Task: estimate the HISS result for a Si dangling bond (backed by three C) with added F near the interface of SiO2 on 4H-SiC(1-100) (0.4 Å into the 4H-SiC from interface 2) (remark: one site in one model; the site was built around H, so may be tight; a lower structure may be missing; not checked against measurements).
Answer: ΔE_rxn of passivation by atom exchange with molecular F2 (< 0 if exothermic, mid-gap Fermi level in 4H-SiC) -4.78 eV and passivation reaction energy (negative if exothermic) from HF, releasing 1/2 H2 (Fermi level at mid-gap of 4H-SiC) -1.74 eV

Task: estimate the r2SCAN result for P bound to the Ti vacancy in titanium silicide (TiSi2) in Fddd (P coordinated by 7 Si and 4 Ti, one Si atom displaced from its own site onto the Ti sublattice).
Answer: QTAIM atomic charge q(P) -1.15 e and P Bader volume 17.8 Å³